Computed values

formula	system	theory	remark	mean bond length of NH3 bound to 1 cation (at the polarization's negative face) [Å]	mean Bader charge of NH3 bound to 1 cation (at the polarization's negative face) [e]	mean bond length of O bound to 2 cations (at the polarization's negative face) [Å]	mean Bader charge of O bound to 2 cations (at the polarization's negative face) [e]	mean bond length of O bound to 3 cations (at the polarization's negative face) [Å]	mean Bader charge of O bound to 3 cations (at the polarization's negative face) [e]
freestanding Hf0.5Zr0.5O2 membrane with (111) faces and 5 cation layers, derived from the polar oIII polymorph (Pca2_1)	polar axis c, Hf and Zr in alternate planes, with 3 NH3 taken up on each face per 45 Å² cell	r2SCAN+rVV10	not checked against measurements	2.39	0.03	2.05	-1.30	2.13	-1.33